Calculated properties

compound, symmetry, system, method, remark, result
cubic Lu2Ge2O7, -, -, DFT (r2SCAN), -, density 8.53 g/cm³; energy above competing phases -41 meV/atom; cohesive energy 6.14 eV/atom
ScCo3C, Pm-3m, -, DFT (r2SCAN), -, width of the hyperbolic range of photon energy 0.00 eV; chroma C* 4; lightness L* 75; redness a* 3; yellowness b* 2; least plasma energy over polarisations 3.31 eV
MgRh2O4, Fd-3m, temperature: 300, "Boltzmann equation in PET-MAD, on a structure that the potential relaxed and DFT didn't", -, share of the lattice thermal conductivity that is tunnelling between modes at 300 K by the Boltzmann equation in a learned potential 1.02 %; share of the heat-carrying phonons' scattering that is by four-phonon collisions at 300 K by the Boltzmann equation in a learned potential 2.8 %; free path beyond which half of the heat is carried at 300 K by the Boltzmann equation in a learned potential 179.1 nm; lattice thermal conductivity along a at 300 K by the Boltzmann equation in a learned potential 52.47 W/(m K); lattice thermal conductivity along b at 300 K by the Boltzmann equation in a learned potential 52.47 W/(m K); lattice thermal conductivity along c at 300 K by the Boltzmann equation in a learned potential 52.47 W/(m K)
Be2ZnSe3, Cmc21, -, hybrid DFT (HSE06), -, computed band gap 3.95 eV
ZrNbO4F, P2221, "temperature: 300, carriers: electrons, doping: 19", DFT (r2SCAN), -, "ratio of the best axis's peak power factor with electrons at 300 K by AMSET to the worst axis's at that doping 12.4; peak figure of merit with electrons at 300 K for an assumed lattice 0.27; electrons' deformation potential 1.5 eV; electronic permittivity, as AMSET was given it 4.3; static permittivity, as AMSET was given it 26.1; polar phonon's effective energy 67 meV"
CuTaS3, Pnma, "temperature: 300, grain: 20", r2SCAN+rVV10, -, lattice thermal conductivity in its best direction at 300 K by the Boltzmann equation in r2SCAN 16.86 W/(m K); mean lattice thermal conductivity with one isotope of each element at 300 K by the Boltzmann equation in r2SCAN 8.63 W/(m K); share of the heat-carrying phonons' scattering that is by four-phonon collisions at 300 K by the Boltzmann equation in r2SCAN 5.0 %; free path beyond which half of the heat is carried at 300 K by the Boltzmann equation in r2SCAN 116.5 nm; lattice thermal conductivity along a at 300 K by the Boltzmann equation in r2SCAN 4.38 W/(m K); lattice thermal conductivity along b at 300 K by the Boltzmann equation in r2SCAN 16.86 W/(m K)
Pd3Ta2Se8, Pbam, "temperature: 300, carriers: holes, doping: 19", "AMSET, without screening, in r2SCAN with spin-orbit coupling", -, mobility of holes at 300 K by AMSET 23 cm²/(V s); Seebeck coefficient with 10¹⁹ holes per cm³ at 300 K by AMSET 396 μV/K; peak power factor with holes at 300 K by AMSET 7.1 μW/(cm K²)
(110)-oriented GaZn7Ca2 surface, Amm2, -, DFT (r2SCAN), -, surface energy 1.08 J/m2
(111)-oriented Ba3Pb2B3O9Cl surface, C2221, -, r2SCAN+rVV10, perhaps lowered by a distortion, surface energy 0.77 J/m2
Tc3NaAs2, P6/mmm, -, DFT (r2SCAN), -, volume 17.7 Å³/atom
Al3YN4, Cm, -, DFT (r2SCAN), -, shear modulus 64 GPa; Young's modulus 171 GPa
CdIn3AsTe4, P1, -, HSEsol, -, volume 32.9 Å³/atom
Cu2Pr2Ge3, Cmcm, -, DFT (r2SCAN), -, shear modulus 53 GPa; Young's modulus 134 GPa
In2PbTe2Se2, Cccm, -, r2SCAN+rVV10, -, magnetic moment 0.00 μB/atom
Ni3Co4, P63/m, -, r2SCAN+rVV10, -, shear modulus 105 GPa; Young's modulus 274 GPa
AlNi6Co, Fm-3m, -, DFT (r2SCAN), -, density 8.41 g/cm³; energy above competing phases 19 meV/atom; cohesive energy 4.73 eV/atom; states at Fermi level 0.83 per eV per atom
RbLaNb2O7, Imma, -, r2SCAN+rVV10, -, density 5.24 g/cm³; energy above competing phases 9 meV/atom; cohesive energy 6.64 eV/atom
Hf2Pd2Au, I4/mmm, -, "Meep, on r2SCAN", -, wire-grid extinction ratio at 365 nm 29.3 dB; wire-grid transmittance at 365 nm 65 %
Ag2ZnSiSe4, I-4, -, ensemble Monte Carlo (on r2SCAN's valleys corrected by HSE06), -, mean velocity of electrons over their first 50 nm at 100 kV/cm 3.25 10⁷ cm/s; drift velocity of electrons at 100 kV/cm 0.80 10⁷ cm/s
TaLaON2, Fmmm, -, r2SCANh, -, formation energy -2.22 eV/atom
MgZnPtO4, Imma, -, DFT (r2SCAN), -, electronic permittivity by r2SCAN 4.88
alpha-MgPd3, I4/mmm, -, isotropic Eliashberg theory in r2SCAN, -, superconducting temperature by isotropic Eliashberg theory in r2SCAN 0.0 K
(110)-oriented ZnHg3Se4 surface, I-42m, -, r2SCAN+rVV10, -, surface energy 0.36 J/m2
Rh3Cr, P-6m2, -, "Meep, on r2SCAN", -, contrast of the mask's dense lines 91.9 %; mask's difference in best focus between two pitches 15.2 nm